Simulation summary

We ran scalar-relativistic CCSD(T) on a pair of neutral B and Ba atoms in vacuum (lowest electronic state found, relative to the separated-atom limit) (remark: not checked against measurements) and found that its interatomic potential at 1 Å is 64.80 eV, its interatomic potential at 1.1 Å is 43.00 eV, its interatomic potential at 1.2 Å is 28.33 eV, its interatomic potential at 1.3 Å is 18.63 eV, its interatomic potential at 1.4 Å is 12.33 eV and its interatomic potential at 1.5 Å is 8.194 eV.
We ran DFT (LDA) on wz-AlN:Be,Ti with 8.33% Be and 8.33% Ti as percentages of all cation sites (no applied stress, one SQS realization with cell contents Al40Be4Ti4N48, uniformly poled (one domain)) (remark: the same calculation in r2SCAN+rVV10 missed its lab check) and found that its d33 is 8.8 pm/V, its d31 is -3.3 pm/V, its d15 is -2.5 pm/V and its effective piezoelectric coefficient d33,f of a clamped film along c is 6.25 pm/V.
When Mo on C's site in C (Fd-3m) (in the growth that favours it most, with chemical potentials relative to the elements of -0.43 eV for Mo and 0.12 eV for C) is calculated with r2SCAN with HSE06 band edges (remark: not converged with the cell's size; not checked against measurements), the formation energy at the VBM for charge state +1 is 11.82 eV, the formation energy at the VBM for charge state 0 is 12.70 eV, the formation energy at the VBM for charge state -1 is 16.80 eV, the formation energy at the VBM for charge state -2 is 22.15 eV and the energy of defect formation with the Fermi level at the gap centre is 12.70 eV.
We ran rev-vdW-DF2 on gaseous TaCl4F in the saturated vapor over solid Ta4Cl16F4 (1 formula unit per primitive cell of the I-4 molecular crystal) (remark: this method missed its lab check on differences between like compounds; melting and decomposition are ignored; this functional's sublimation energies depend on the pseudopotentials) and found that its mole fraction at the temperature giving a vapor pressure of 1 Torr is 1.
When the polar Pca2₁ phase of Hf0.5Zr0.5O2 with 12.5 cat.% Sc and compensating vacancies on 3.12% of O sites ((111)-oriented film at +2% biaxial strain, single Hf14Zr14Sc4O62 special quasirandom structure) is calculated with DFT (r2SCAN) (remark: not checked against measurements; the polar phase is strongly distorted), the εr^S (static, mean) is 31.7, the static relative permittivity εr along the film normal at constant strain is 28.1, the average ion-clamped dielectric constant ε∞ is 4.76, the εaa(0) at fixed strain, a being the long axis is 21.2, the low-frequency dielectric constant along [010], clamped cell is 30.5 and the static relative permittivity εr along the polar c-axis at constant strain is 43.3.
When F_{i}–As_{Si} in alpha-quartz SiO2 (charge +1, spin 1/2, about C1 symmetry, nucleus: Si with 4 O at 1.59 to 1.65 Å, 2.88 Å from the atom with the most spin) is calculated with r2SCAN on HSE06 geometries (remark: the isotropic part lacks core polarization), the isotropic part of the ²⁹Si hyperfine tensor is 13.8 MHz and the axial component b of the ²⁹Si hyperfine tensor (A∥ = a + 2b) is 0.65 MHz.
When Ir(CH2CHCH)(CO)3 on the silicon-terminated IrSi(011) surface, Miller index referred to axes b < a < c is calculated with rev-vdW-DF2 (remark: this method missed its lab check; some starts fell apart, so it may be short-lived), the formation energy relative to Ir(s), CH4(g), H2O(g) and H2(g) is 7.44 eV.
We ran ωB97M-V//ωB97X-D3(BJ) on the gas-phase dissociation SeMe(iPr)⁺ → Se(iPr) + CH3⁺ (remark: not checked against measurements) and found that its 0 K dissociation energy is 4.35 eV.
We ran r2SCAN with semicore states on an O atom (bonded to 2 In and 1 Ga at 1.85 to 2.21 Å) in a-InGaZnO4 cooled at a rate of 3 × 10¹² K/s (undefected host, quenched structure no. 8) (remark: such values missed their lab check; a learned potential made the glass) and found that its ¹⁷O C_Q is 5.72 MHz.
We ran DFT (r2SCAN) on a missing gallium atom with 2 added H near the interface of amorphous Al2O3 on amorphous InGa3Zn2O8 (a-InGa3Zn2O8 side of interface 1, d = 2.2 Å) (remark: one site in one model; the glass itself may hold the carrier; includes a wider rearrangement of the stack; the same calculation in HSE06 missed its lab check) and found that its +2/+1 trap level above the valence band edge of amorphous InGa3Zn2O8 is 0.35 eV and its +1/-1 trap level above the valence band edge of amorphous InGa3Zn2O8 is 0.35 eV.
We ran DFT (r2SCAN) on C_{i} diffusion in wurtzite BeO (path: the lowest for long-range travel, charge -2) (remark: not checked against measurements) and found that its migration energy barrier is 1.55 eV.
When the Ta_{Si} defect in diamond cubic Si (No. 227) (charge -1, spin 1, about Td symmetry, nucleus: Si with 4 Si at 2.36 Å, 6.67 Å from the atom with the most spin, mean of 12 alike) is calculated with hybrid DFT (HSE06), the spin density integrated over the atom's Voronoi cell is 0.001 electrons.